Formula	Symmetry	Method	Average volume per atom [Å³ per atom]
Nb3MoRu2	No. 123	GAM	16.2